Calculated properties

Formula	Space group	Case	Theory	Remark	Result
InGa$_{5}$B$_{2}$Sb$_{8}$	R3m	-	MACE-MPA-0 (machine-learned potential)	-	elastic modulus C$_{44}$ 20.66 GPa; ν$_{VRH}$ 0.307; empirically predicted hardness H$_{V}$ 3.478 GPa; speed of sound (longitudinal, polycrystalline) 3.884 km/s; v$_{t}$ (polycrystal) 2.049 km/s; Debye temperature from elastic constants 225.7 K
Ba$_{2}$Ag	I4/mmm	-	MACE-MPA-0 (machine-learned potential)	-	elastic modulus C$_{44}$ 8.54 GPa; ν$_{VRH}$ 0.246; speed of sound (longitudinal, polycrystalline) 2.420 km/s; v$_{t}$ (polycrystal) 1.404 km/s; Debye temperature from elastic constants 130.3 K
AuLaO$_{2}$	R-3m	-	HSE	-	calculated minimum direct band gap 3.874 eV
Ga$_{5}$AlP$_{4}$Sb$_{2}$	Pmm2	under biaxial strain of +0.75% in the (001) plane	HSE	-	longest Ga–neighbour distance in the first coordination sphere 2.615 angstrom; (001) out-of-plane strain -0.654 %
MgY2Ag	Fm-3m	-	N12	without LO-TO splitting	highest phonon wavenumber at q = 0 (without LO–TO splitting) 267 cm^-1
CaBe$_{2}$P$_{2}$	P-3m1	with the lattice vectors of SrBe$_{2}$P$_{2}$	HSEsol	-	calculated bandgap 1.44 eV
In$_{5}$Ga$_{2}$As$_{3}$P$_{4}$	R3m	-	GGA-PBEsol	-	isotropic shear modulus μ (Hill approximation) 32.43 GPa; Young's modulus E in the Hill approximation 83.31 GPa; elastic modulus C$_{11}$ 112.0 GPa; elastic modulus C$_{12}$ 42.54 GPa; elastic modulus C$_{13}$ 36.13 GPa; elastic modulus C$_{33}$ 126.0 GPa
RbVBr$_{6}$	C2/m	-	PET-OMat-S (machine-learned potential)	-	cell volume per atom 37.1 A^3/atom
WP2	C2/m	+1.8% shear strain between [100] and [010]	LAK	-	density of states within about 0.2 eV of the Fermi energy 0.262 states/eV per atom
NaAgSeTe$_{2}$	C2/c	-	PET-OMat-S (machine-learned potential)	-	highest Gamma-point phonon wavenumber of the calculated cell 178.1 cm^-1
SrZrPd$_{2}$	P4/mmm	-	GGA-PBEsol	without LO-TO splitting	highest phonon wavenumber at q = 0 (without LO–TO splitting) 181 cm^-1
BeHg$_{2}$Te$_{3}$	P3m1	-	r²SCAN	-	ΔH$_{f}$ -0.20 eV per atom
MgLu$_{3}$N	Pm-3m	-	HSE	-	lowest zone-centre optic mode frequency (negative when imaginary) 88.35 cm^-1
In3GaP2Sb2	Cm	-	r²SCAN	-	unit-cell parameter a 14.38 angstrom; unit cell dimension b 4.311 angstrom; c-axis lattice parameter 7.512 angstrom; calculated density 5.215 g cm⁻³; mean nearest-neighbour (NN) spacing 2.564 angstrom; angle between the a and c axes of the conventional cell 100.2 deg
La$_{2}$Si$_{3}$	Imm2	-	LDA	-	density of states within about 0.2 eV of the Fermi energy 0.347 states/eV per atom
In$_{4}$GeS$_{3}$	I4/mmm	+2% axial strain along [100] at fixed cross-section	r²SCAN	-	lowest zone-centre optic mode frequency (negative when imaginary) 36.95 cm^-1